DFT results

According to r2SCAN meta-GGA, K₂ScTcO₆ (Fm-3m, #225) has an E_f of -2.25 eV/atom.
According to r2SCAN meta-GGA, K2PdAs2 (Cmcm) (remark: without LO-TO splitting) has a highest-frequency Γ mode without LO–TO splitting of 287 cm^-1.
According to r2SCAN meta-GGA, Ca₂SnH₂ (I4/mmm, #139) has a net spin moment of 0.00 Bohr magnetons per atom.
At the r2SCAN meta-GGA level, YTa₃S₆ (R32, #155) shows a volume of 19.9 Å3/atom.
According to r2SCAN meta-GGA, Li3NbO3 (P-6m2) has a net spin moment of 0.00 Bohr magnetons per atom.
According to r2SCAN meta-GGA, InF (Pbcm) has a calculated E_gap of 1.03 eV.
According to HSE06 hybrid DFT, RbLuO₂ (R-3m, #166) has a calculated Eg^dir of 5.27 eV.
At the r2SCAN meta-GGA level, PrGaO3 (Pnma) (remark: 4f moments left out) shows a net spin moment of 0.00 Bohr magnetons per atom.